Simulation summary

Formula & Symmetry & Case & Method & Result \\
\hline
Hg₂Zn₅S₅Se₂ & #160 & +1.6% biaxial strain in the (0001) plane & Stillinger-Weber (force field) & strain energy per atom 4.533 meV/atom; mean biaxial stress (tension positive) 2.048 GPa \\
ordered In₀.₇₅Ga₀.₂₅As & #139 & +1.6% biaxial strain in the (001) plane, other dimensions held & PET-OMat-S (machine-learned potential) & strain energy per atom 4.782 meV/atom; mean biaxial stress (tension positive) 2.062 GPa \\
MgPb₃Se₂Te₂ & #160 & -2% biaxial strain in the (10-10) plane & PET-OMat-S (machine-learned potential) & strain energy per atom 4.657 meV/atom; mean biaxial stress (tension positive) -1.258 GPa \\
intermetallic Y₂FeAu & #123 & -0.75% biaxial strain in the (001) plane & SevenNet-0 (machine-learned potential) & strain energy per atom 0.589 meV/atom; mean biaxial stress (tension positive) -0.555 GPa \\
ordered In₀.₂₅Ga₀.₇₅N & #160 & +1.5% shear strain between [0001] and [1-100] & GFN1-xTB (tight binding) & strain energy per atom 0.398 meV/atom; τ_shear 0.619 GPa \\
Hg3Zn2S5 & R3m & +2% biaxial strain in the (11-20) plane, other dimensions held & PBEsol & strain energy per atom 8.010 meV/atom; mean biaxial stress (tension positive) 2.815 GPa \\
CaYPd₄Si₂P₂ & #99 & +1% uniaxial strain along [110] & PET-OMat-S (machine-learned potential) & strain energy per atom 0.450 meV/atom; uniaxial stress (tension positive) 0.765 GPa \\
KNiO6I & P312 & +2.4% uniaxial strain along [0001] & LDA & strain energy per atom 1.175 meV/atom; uniaxial stress (tension positive) 1.268 GPa \\